Crystal & System & Method & Remark & Result \\
\hline
amorphous In-Ga-Zn oxide (In:Ga:Zn = 1:3:2) & O atom (neighbours Zn at 1.88 Å (which has 4 O), Zn at 1.95 Å (4 O), In at 2.12 Å (5 O)), defect-free, quenched sample 2, 1 eV broadening, energy scale calibrated to ZnO's measured peak & r²SCAN with half a core hole & such values missed their lab check; a learned potential made the glass & onset of the O K-edge absorption (where the cross-section reaches 0.25 Mb) 530.88 eV; centroid of the O K-edge absorption (over 528 to 548 eV) 538.76 eV; peak energy of the O K-edge absorption (1st of 5 peaks) 533.1 eV; peak energy of the O K-edge absorption (2nd of 5 peaks) 534.8 eV; peak energy of the O K-edge absorption (3rd of 5 peaks) 538.1 eV; peak energy of the O K-edge absorption (4th of 5 peaks) 540.5 eV \\
pair of bare Ru(0001) and, as its reference, amorphous SiO$_{2}$ with 4.1 OH/nm² & initial uptake of RuO4 after the inhibitor 1,3-dimethylimidazol-2-ylidene (100 Pa; a layer with a one-molecule gap in each cell wherever it stays, which leaves SiO2 with none), precursor pressure of 10 Pa & transition-state theory on optB88-vdW//r²SCAN+rVV10 (no better than guessing on published processes) & r2SCAN+rVV10 missed its lab check on sticking probabilities; first steps on ideal surfaces, not a film's selectivity; one patch of a glass that a learned potential made; the limits are for a further step that takes 1 s or no time; the slab has a lower form; this approach missed its lab check on selectivity; uptake on Ru(0001) may be too high; uptake on SiO2 may be too high & lower limit of log10 of the uptake rate on Ru(0001) over that on SiO2 (150 °C) 10.1; lower limit of log10 of the uptake rate on Ru(0001) over that on SiO2 (250 °C) 9.0; lower limit of log10 of the uptake rate on Ru(0001) over that on SiO2 (350 °C) 8.2; upper limit of log10 of the uptake rate on Ru(0001) over that on SiO2 (150 °C) 22.2; upper limit of log10 of the uptake rate on Ru(0001) over that on SiO2 (250 °C) 21.1; upper limit of log10 of the uptake rate on Ru(0001) over that on SiO2 (350 °C) 20.3 \\
gaseous SeH(tBu) & name: (tert-butyl)hydridoselenium & r²SCAN-D4//ωB97X-D3(BJ) & not checked against measurements & adiabatic ionization energy 8.39 eV \\
atomic O adsorbed on bare monoclinic WO3(001) & coverage 0.92 per nm² & rev-vdW-DF2//r²SCAN+rVV10 & not checked against measurements & adsorption energy (negative if bound) -2.22 eV; adsorption energy (against half a free O2 molecule) 0.87 eV \\